First-principles data

r2SCAN meta-GGA run on Au7 Sr2 Zn1 [No. 115], neutral vacant strontium site (VSr), 30-atom simulation cell finished: mean outward shift of the defect site's first shell of neighbours = -0.030 Å, largest shift of a host atom = 0.082 Å
r2SCAN meta-GGA run on L12 Fe3Ni [Pm-3m], (111) surface, 8.0 Å film finished: magnetic moment = 2.29 μB per atom
HSE06 hybrid DFT run on Al6 Cu3 Mn1(112̄0) surface [No. 156], 8.2 Å thin film (remark: doubtful) finished: spin polarisation near the Fermi level = -28.56 %
HISS run on Mg3BN3 [P4/mmm], (110) surface, 6.5 Å film finished: electron affinity = 2.59 eV
MACE-MPA-0 (machine-learned potential) run on Ni1 Rh2 Ta1 [No. 123], neutral rhodium antisite on the tantalum site (RhTa), 32-atom supercell, referenced to the pure elements finished: formation energy = 2.85 eV
r2SCAN meta-GGA run on Al4 Ni1 Pt1 Ru2(112̄0) surface [No. 166], 4.2 Å thin film finished: work function = 4.87 eV
rMS-RPBEl run on L12 Pt₃Ag [No. 221], rhodium atom occupying a silver lattice site (RhAg), on 1 of 8 sublattice sites (remark: doubtful: it includes the strain energy of another functional's geometry) finished: substitution energy = -0.34 eV
r2SCAN meta-GGA run on Rh7 Sb6 Yb4 [No. 229], cobalt atom occupying a rhodium lattice site (CoRh) (6-fold site), on 1 of 14 sublattice sites finished: largest spin moment on one atom = 1.660 μB